Simulation summary

W₄Mo₄Cr (space group Fmmm, no. 69), (100) face, d_slab = 8.8 Å / HSE06 hybrid DFT / work function: 4.82 eV
RhCu₅ (space group P4/mmm, no. 123), (110) face, d_slab = 11.0 Å / r2SCAN meta-GGA / work function: 4.73 eV
YIrGa (space group Pnma, no. 62), (001) face, d_slab = 3.8 Å / SCAN+rVV10 / work function: 2.82 eV
Pt₃Ni (space group Pmmm, no. 47), (110) face, d_slab = 4.4 Å / HSE12 (remark: doubtful) / work function: 5.36 eV
In₃GaAs₂Sb₂ (space group C2/m, no. 12), (100) face, d_slab = 13.4 Å / r2SCAN meta-GGA / work function: 4.04 eV
BaInTeO₆ (space group P312, no. 149), (112̄0) face, d_slab = 5.5 Å / r2SCAN meta-GGA / work function: 7.31 eV
Ca2MgIn6, (10-10) film, about 11 Å thick (on the ordered crystal's own axes), with Ga for the outermost In / r2SCAN meta-GGA / work function: 3.40 eV
Sr₃BiS₄ (space group I4/mmm, no. 139), (100) face, d_slab = 9.0 Å / r2SCAN+SOC (remark: doubtful) / work function: 2.87 eV
VSiSb (space group P4/nmm, no. 129), (100) face, d_slab = 5.3 Å / r2SCAN meta-GGA / work function: 4.38 eV
Y₄PdCu₂Zn, slab model of the (112̄0) surface, roughly 7 Å in thickness, a {110} face of the cubic parent, outermost copper substituted with gold / DFT (PBEsol) / work function: 3.44 eV
Mg₄La₂PtCu (space group Amm2, no. 38), (010) face, d_slab = 10.8 Å / HSE06 hybrid DFT / work function: 3.19 eV
VW3N4 (space group Imm2), (100) surface, 7.1 Å film / HSE06 hybrid DFT / work function: 4.77 eV